{"compound": "single-layer SnS-type PbGeS₂ with upper Ge/S and lower Pb/S atoms", "system": "high-symmetry nonpolar form, relaxed lattice", "method": "r²SCAN+rVV10", "remark": "not checked against measurements", "energy relative to the polar form [meV per 4-atom cell]": 168.34}
{"compound": "surface reaction Si₃H₈_ad → SiH₃SiH₂SiH₂_ad + H_ad on Si-terminated Mo₃Si(110) in the presence of 7.4 coadsorbed Br per nm²", "system": "in-plane cell area 1.35 nm²", "method": "harmonic transition-state theory on r²SCAN+rVV10//rev-vdW-DF2", "remark": "the same calculation in rev-vdW-DF2 missed its lab check on clean surfaces' barriers; the layer rearranges into a higher form than its reference, and a lower one may exist; only an estimate, as no saddle converged", "log10 of the backward rate constant in s⁻¹ (300 °C, per site at unit coverages)": 5.2, "log10 of the reaction probability per collision from the gas (300 °C, if the layer doesn't block it)": -11.7}
{"compound": "amorphous indium gallium oxide with an atomic In:Ga ratio of 1:5", "system": "Ga atom (bonded to 4 O; to 5 O without the defect; 2.77 Å from the defect) at interstitial H (charge +1; as a hydroxyl; nearest metals Ga at 2.3 Å, Ga at 2.6 Å, Ga at 2.8 Å, Ga at 2.8 Å and Ga at 2.8 Å)", "method": "HSE06 on r²SCAN geometries", "remark": "such values missed their lab check; a learned potential made the glass", "quadrupole coupling C_Q of ⁷¹Ga [MHz]": 12.3}
{"compound": "ZrCp(NMe2)3 adsorbed on amorphous Al2O3 with 7.2 F per nm²", "system": "non-dissociative adsorption, θ = 0.45 nm⁻²", "method": "RPBE-D3//r²SCAN+rVV10", "remark": "not checked against measurements; one small patch, and a learned potential made the glass; the surface is metastable, as it has a lower form; a bond of the surface opens", "adsorption energy (negative if bound) [eV]": -2.36}